First-principles data

DFT-r2SCAN gives Fr2AuScBr2Cl4 (I4/mmm) (remark: without LO-TO splitting) an ω_max(Γ) of 313 cm⁻¹.
PET-MAD-S 1.6+D3(BJ) (machine-learned potential) gives Bi2AsP5S12 (Pm, No. 6) (remark: doubtful: the cell and its end members may not have kept one structure) a mixing energy relative to BiAs3S6 and BiP3S6 in the P21/m structure of 3.384 meV per atom.
DFT-PBEsol predicts that K2HfH6 (P-62m, No. 189) (+1.5% biaxial strain in the (0001) plane) (remark: without LO-TO splitting) has an ω_max(Γ) of 1382 cm⁻¹.
r2SCAN+D4 predicts that K2CuGaF6 (C2/m) has a static εr of 4.2.